Calculated properties

amorphous In-Ga-Zn oxide (In:Ga:Zn = 1:1:2), O atom (bonded to 1 In, 1 Ga and 2 Zn; 3.06 Å from the defect) at an O vacancy (charge 0; the missing O was bonded to 2 In and 2 Zn; nearest metals Zn at 1.7 Å, In at 2.2 Å, In at 2.6 Å, Zn at 3.0 Å and Ga at 3.1 Å) by r2SCAN (remark: such values missed their lab check; a learned potential made the glass) -> quadrupole coupling C_Q of ¹⁷O 3.80 MHz, field-gradient asymmetry η 0.79
gaseous ZnI2⁺, doublet, cation of: zinc diiodide by ωB97X-D3(BJ) -> zero-point energy 0.035 eV
Nb (Im3̄m), coherent (112) twin boundary, offset in-plane from the ideal structure, biaxially tensile-strained by 2% parallel to the plane by PBEsol on r²SCAN geometries (remark: not checked against measurements) -> fault energy 261 mJ/m²
amorphous In-Ga-Zn-O (In:Ga:Zn = 4:2:3), In atom (neighbours O at 2.11, 2.11, 2.20, 2.21 and 2.53 Å; H at 1.79 Å; nearest metal Ga at 3.32 Å; 1.79 Å from the defect) at an O vacancy holding one H (charge -1; as H on metal; the missing O was bonded to 3 In; nearest metals In at 1.7 Å, In at 2.1 Å, In at 2.3 Å, Ga at 3.0 Å and Zn at 3.1 Å) by HSE06 on r²SCAN geometries (remark: such values missed their lab check, which had only other elements; a learned potential made the glass; it may ionize in a larger cell; metals trap two of the electrons, and in HSE06 such forms are almost never as stable as charge +1) -> quadrupole coupling C_Q of ¹¹⁵In 315 MHz, field-gradient asymmetry η 0.69